Relaxed structures from a DFT study of these cases:
- solid Fe(C7H7O2)2 (C7H7O2 has SMILES COC([O-])=C1C=CC=C1); molecular crystal
- gaseous Fe(C7H7O2)2 (C7H7O2 has SMILES COC([O-])=C1C=CC=C1)

They can include metastable forms, forms that only their symmetry keeps from distorting, and reference structures, such as a clean host or a free molecule. Many lattices were held, and may come from another functional.

The crystal (Fe(C7H7O2)2), relaxed in rev-vdW-DF2 with the lattice free:
{"group": "C2/c", "cell": {"a": 32.175, "b": 5.903, "c": 13.097, "beta": 102.62}, "sites": [["C", "8f", 0.0116, 0.2241, 0.6297], ["C", "8f", 0.0587, 0.4627, 0.1672], ["C", "8f", 0.0772, 0.2427, 0.4258], ["C", "8f", 0.0931, 0.0185, 0.4165], ["C", "8f", 0.1028, 0.3892, 0.2069], ["C", "8f", 0.1116, 0.3805, 0.4796], ["C", "8f", 0.1175, 0.162, 0.1954], ["C", "8f", 0.1374, 0.0146, 0.4657], ["C", "8f", 0.1382, 0.4796, 0.7636], ["C", "8f", 0.149, 0.2388, 0.5053], ["C", "8f", 0.1618, 0.155, 0.2436], ["C", "8f", 0.1745, 0.3743, 0.2863], ["C", "8f", 0.1925, 0.3059, 0.5567], ["C", "8f", 0.2401, 0.3905, 0.113], ["Fe", "8f", 0.1262, 0.2496, 0.3488], ["H", "8f", 0.0052, 0.2508, 0.5447], ["H", "8f", 0.0128, 0.3123, 0.8383], ["H", "8f", 0.0129, 0.0431, 0.6487], ["H", "8f", 0.0446, 0.2995, 0.3946], ["H", "8f", 0.0751, 0.1226, 0.8752], ["H", "8f", 0.0979, 0.0226, 0.1575], ["H", "8f", 0.1103, 0.4406, 0.9985], ["H", "8f", 0.1369, 0.3027, 0.7862], ["H", "8f", 0.1589, 0.1298, 0.9728], ["H", "8f", 0.1823, 0.0073, 0.2477], ["H", "8f", 0.2061, 0.4164, 0.3317], ["H", "8f", 0.236, 0.0421, 0.9274], ["H", "8f", 0.2384, 0.2053, 0.1092], ["H", "8f", 0.247, 0.4487, 0.1947], ["O", "8f", 0.0293, 0.3365, 0.126], ["O", "8f", 0.0536, 0.3112, 0.678], ["O", "8f", 0.198, 0.4667, 0.06], ["O", "8f", 0.2212, 0.1717, 0.5939]]}

A free molecule (14 C, 1 Fe, 14 H and 4 O atoms), relaxed in rev-vdW-DF2:
33
pbc="F F F"
H -2.856 2.077 -4.008
H -2.071 0.571 -4.624
H -1.075 1.999 -4.146
H 2.588 -4.241 1.963
H 0.809 -4.15 2.113
H 1.545 -4.821 0.607
H -1.307 -1.467 1.899
H -1.189 0.978 3.038
H 1.328 1.641 -1.735
H 1.669 2.901 0.629
H -1.712 -1.142 -0.77
H -1.505 2.84 1.066
H 1.441 -1.039 -1.292
H 1.98 0.996 2.56
O -1.764 2.941 -1.771
O 1.9 -1.842 2.809
O -1.906 0.828 -2.617
O 1.662 -2.799 0.754
C -1.79 1.729 -1.597
C 1.79 -1.731 1.595
C -1.981 1.416 -3.934
C 1.651 -4.085 1.41
C -1.437 -0.52 1.38
C -1.369 0.778 1.984
C 1.516 1.155 -0.779
C 1.691 1.825 0.476
C -1.639 -0.355 -0.025
C -1.527 1.758 0.957
C 1.563 -0.254 -0.551
C 1.848 0.833 1.493
C -1.701 1.061 -0.291
C 1.775 -0.459 0.861
Fe 0.072 0.578 0.547

A free molecule (14 C, 1 Fe, 14 H and 4 O atoms), relaxed in rev-vdW-DF2:
33
pbc="F F F"
H -0.383 3.265 -3.018
H -0.405 3.338 -1.215
H -1.952 3.192 -2.125
H 0.087 3.471 2.541
H -1.341 2.9 1.605
H -1.263 2.619 3.386
H 0.383 -3.481 -2.084
H -1.243 -3.757 0.062
H 1.54 -3.391 1.655
H 3.004 -2.536 -0.455
H 0.348 -0.867 -2.835
H -2.288 -1.305 0.644
H 0.242 -1.242 2.703
H 2.61 0.151 -0.716
O -2.081 1.393 -0.274
O 1.068 2.226 0.5
O -0.736 1.482 -2.113
O -0.068 1.394 2.292
C -1.369 0.835 -1.101
C 0.775 1.289 1.233
C -0.887 2.921 -2.109
C -0.684 2.693 2.459
C -0.204 -2.689 -1.625
C -1.065 -2.835 -0.487
C 1.618 -2.362 1.309
C 2.393 -1.909 0.19
C -0.215 -1.317 -2.022
C -1.613 -1.554 -0.172
C 0.93 -1.239 1.862
C 2.189 -0.503 0.043
C -1.095 -0.611 -1.129
C 1.289 -0.082 1.085
Fe 0.417 -1.488 -0.093
